[r2SCAN+D4] 4H-SiC, P63mc symmetry prior to optimization: total-energy difference E − E_R3m = -0.53 meV/atom